Calculated properties

Calculations on triclinic Ag2 As1 S2 Se2 Sn1 (P1, #1) (periodic 1/1 multilayer) with PET-OMAD-S (machine-learned potential) yield a heat of formation of -0.18 eV atom⁻¹.

Calculations on monoclinic Ag1 Au1 Ba4 F2 O4 (C2/m, #12) with PBEsol yield a heat of formation of -2.32 eV atom⁻¹.